First-principles data

Compound; Symmetry; System; Functional; Calculated band gap [eV]
InAlPAs; No. 156; -; HSE06 hybrid DFT; 1.66
Ti2BC; P21/m; (100) surface, 8.7 Å film; GGA-PBE; 0.00